DFT results

Task: estimate the r2SCAN result for the (100) surface plane of BaNb2O7Rb2 in Fmm2, #42.
Answer: valence band maximum below the vacuum level 3.70 eV

Q: What does r²SCAN+rVV10 give for the (110) surface plane of trisodium phosphate (Na3PO4) in Pmn2_1, #31?
A: The valence band maximum below the vacuum level is 4.72 eV.

Task: estimate the r2SCAN result for the (110) surface plane of YSAG (yttrium scandium aluminum garnet).
Answer: valence band maximum below the vacuum level 4.56 eV

Q: What does r²SCAN+rVV10 give for the (110) surface plane of In2SeSn in I-42d, #122?
A: The valence band maximum below the vacuum level is 4.73 eV.

Q: What does r²SCAN+rVV10 give for the (01-12) surface of Ba3In4O9 in R32?
A: The valence band maximum below the vacuum level is 4.35 eV.

Task: estimate the r2SCAN result for the (11-20) surface plane of AsInSeZn in R3m, #160.
Answer: valence band maximum below the vacuum level 5.40 eV

Q: What does r2SCAN give for the (0001) surface plane of magnesium zirconate (MgZrO3) in R-3, #148?
A: The valence band maximum below the vacuum level is 6.12 eV.

Task: estimate the r²SCAN+rVV10 result for the (100) surface plane of CaS4Sc2 in Pnma, #62.
Answer: valence band maximum below the vacuum level 5.43 eV

Task: estimate the r²SCAN+rVV10 result for the (11-20) surface plane of ordered Mg0.5Zn0.5Te0.5Se0.5 in R3m, #160.
Answer: valence band maximum below the vacuum level 5.73 eV

Task: estimate the r2SCAN result for the (100) surface plane of CaCo2O4 in Pnma, #62 (spin-paired calculation).
Answer: valence band maximum below the vacuum level 1.78 eV

Task: estimate the r²SCAN+U result for the (0001) surface plane of AsCsNiO4 in R-3, #148.
Answer: valence band maximum below the vacuum level 3.92 eV

Task: estimate the r²SCAN+rVV10 result for the (01-11) surface plane of CHf2N4 in P-3m1, #164.
Answer: valence band maximum below the vacuum level 5.75 eV

Task: estimate the r2SCAN result for the (100) surface of sulvanite-type Cu3TaS4 in P-43m.
Answer: valence band maximum below the vacuum level 4.77 eV

Task: estimate the r2SCAN result for the (01-12) surface plane of C3In2N6 in R-3c, #167.
Answer: valence band maximum below the vacuum level 6.64 eV

Q: What does r²SCAN+rVV10 give for the (11-1) surface plane of GeRb2Se3 in C2/m, #12?
A: The valence band maximum below the vacuum level is 4.62 eV.

Q: What does r²SCAN+rVV10 give for the (100) surface plane of Cs3S3Sb in P2_13, #198?
A: The valence band maximum below the vacuum level is 3.71 eV.

Q: What does r2SCAN give for the (0001) surface plane of N3Sr3W in P6_3/m, #176?
A: The valence band maximum below the vacuum level is 2.42 eV.

Task: estimate the r2SCAN result for the (10-12) surface of Y2ScN3 in P-3m1.
Answer: valence band maximum below the vacuum level 3.36 eV

Q: What does r2SCAN give for the (012) surface plane of GaHgSbTe in I2_12_12_1, #24?
A: The valence band maximum below the vacuum level is 5.00 eV.

Task: estimate the r²SCAN+rVV10 result for the (11-20) surface of Hg5Te4S in P3m1.
Answer: valence band maximum below the vacuum level 5.22 eV

Task: estimate the r²SCAN+U result for the (010) surface of Ni5GeO4(BO3)2 in Pnma.
Answer: valence band maximum below the vacuum level 5.34 eV

Task: estimate the r²SCAN+D4 result for the (100) surface plane of silicon diselenide (SiSe2) in P2_1/c, #14.
Answer: valence band maximum below the vacuum level 6.11 eV

Q: What does r2SCAN give for the (311) surface plane of spinel manganese thiochromite in Fd-3m, #227?
A: The valence band maximum below the vacuum level is 5.48 eV.

Q: What does r2SCAN give for the (010) surface of AgCdAlTe3 in Cc?
A: The valence band maximum below the vacuum level is 5.06 eV.

Q: What does r2SCAN give for the (100) surface plane of CaGeMgO4 olivine?
A: The valence band maximum below the vacuum level is 4.06 eV.

Task: estimate the r2SCAN result for the (101) surface plane of Ba3O5Ti in I4/mcm, #140.
Answer: valence band maximum below the vacuum level 4.32 eV

Q: What does r2SCAN give for the (101) surface plane of SSbSm in P4/nmm, #129 (remark: 4f levels left out)?
A: The valence band maximum below the vacuum level is 4.86 eV.

Task: estimate the r2SCAN result for the (201) surface plane of orthorhombic CaGe2O5.
Answer: valence band maximum below the vacuum level 6.95 eV

Q: What does r²SCAN+rVV10 give for the (11-20) surface plane of As4Ga4HgS in R3m, #160?
A: The valence band maximum below the vacuum level is 5.41 eV.

Task: estimate the r2SCAN result for the (0001) surface plane of Li3TbTe3 in R-3, #148 (remark: 4f levels left out).
Answer: valence band maximum below the vacuum level 4.83 eV

Q: What does r2SCAN give for the (001) surface of Li3Zn3ScTi5O16 in P21?
A: The valence band maximum below the vacuum level is 6.65 eV.

Q: What does r²SCAN+rVV10 give for the (11-20) surface of HgZnSeS in R3m?
A: The valence band maximum below the vacuum level is 5.88 eV.